Calculated properties

According to HSE06, YCaS2(11-20) in P6_3/mmc, #194 (t_film = 3.9 Å) has a DOS near EF (about ±0.2 eV) of 0.481 states/eV per atom.
According to vdW-DF-cx, NbZrHfS6 in P312, #149 has a DOS near EF (about ±0.2 eV) of 0.484 states/eV per atom.
According to mBEEF, a (101) thin film of IrTa (thickness ≈ 11 Å, indexed as {210} in the underlying cubic cell, Co substituted for the outermost Ir) has a DOS near EF (about ±0.2 eV) of 0.916 states/eV per atom.
At the HSE06 level, NiIrScMg(110) in F-43m, #216 (t_film = 6.6 Å) shows a DOS near EF (about ±0.2 eV) of 0.364 states/eV per atom.
According to r2SCAN+SOC, Pb5Ba3(110) in Cmcm, #63 (t_film = 14.0 Å) has a DOS near EF (about ±0.2 eV) of 0.491 states/eV per atom.
At the HSE06 level, WHfN(11-20) in P3m1, #156 (t_film = 7.8 Å) shows a DOS near EF (about ±0.2 eV) of 0.377 states/eV per atom.
According to LDA, Zn4Ca5Ge in P4/mmm, #123 has a DOS near EF (about ±0.2 eV) of 0.670 states/eV per atom.
At the BLYP level, AgY5 in P4/mmm, #123 shows a DOS near EF (about ±0.2 eV) of 1.523 states/eV per atom.
At the LDA level, YGeS(100) in I4/mmm, #139 (t_film = 5.6 Å) (remark: doubtful) shows a DOS near EF (about ±0.2 eV) of 0.453 states/eV per atom.
At the r2SCAN+SOC level, the (110) surface of Zr4TiN5 in I4/m (10.0 Å film) shows a DOS near EF (about ±0.2 eV) of 0.388 states/eV per atom.
According to r2SCAN+SOC, the (0001) surface of EuHg3 in P63/mmc (5.0 Å film) (remark: not the ground state) has a DOS near EF (about ±0.2 eV) of 0.828 states/eV per atom, a maximum local spin moment of 6.579 Bohr magnetons and a largest orbital moment magnitude on any atom of 0.174 Bohr magnetons.
According to r2SCAN+SOC, Pt2Mg5Ba in Immm, #71 has a DOS near EF (about ±0.2 eV) of 0.519 states/eV per atom.
At the r2SCAN level, Ni3Y2B6(010) in Cmmm, #65 (t_film = 4.3 Å) shows a DOS near EF (about ±0.2 eV) of 0.571 states/eV per atom.
According to rVV10, Nb2WS6 in C2/m (remark: doubtful) has a DOS near EF (about ±0.2 eV) of 0.354 states/eV per atom.
At the r2SCAN+SOC level, Ti2Zr2Hf3N7(001) in C2/m, #12 (t_film = 13.9 Å) shows a DOS near EF (about ±0.2 eV) of 0.412 states/eV per atom.
According to r2SCAN, a (001) thin film of Ru6Ti5As (thickness ≈ 13 Å, indices referred to the ordered cell) has a DOS near EF (about ±0.2 eV) of 0.596 states/eV per atom.
At the PBEsol level, NiFeB2(010) in P2_1/m, #11 (t_film = 4.5 Å) shows a DOS near EF (about ±0.2 eV) of 0.538 states/eV per atom, a near-EF spin polarization of -12.64 % and a maximum local spin moment of 1.347 Bohr magnetons.
At the PBEsol level, Al2IrHf(010) in Cmcm, #63 (t_film = 14.3 Å) shows a DOS near EF (about ±0.2 eV) of 0.415 states/eV per atom.
According to BLYP, the (100) surface of La2AgCu in Pmn21 (9.4 Å film) has a DOS near EF (about ±0.2 eV) of 1.145 states/eV per atom.
At the PBEsol level, Ni2PtRu(100) in I-4m2, #119 (t_film = 7.3 Å) shows a DOS near EF (about ±0.2 eV) of 1.659 states/eV per atom.
According to r2SCAN, InPd2Zr3(110) in P4/mmm, #123 (t_film = 4.4 Å) has a DOS near EF (about ±0.2 eV) of 1.337 states/eV per atom.
At the HSE12s level, Ag3Pt2(10-11) in R-3m, #166 (t_film = 4.8 Å) shows a DOS near EF (about ±0.2 eV) of 0.343 states/eV per atom.
At the WC level, AlAuNb(100) in I4mm, #107 (t_film = 8.9 Å) shows a DOS near EF (about ±0.2 eV) of 0.589 states/eV per atom.
According to PBEsol, Sn4Ti6Y(10-11) in R-3m, #166 (t_film = 9.6 Å) has a DOS near EF (about ±0.2 eV) of 1.192 states/eV per atom.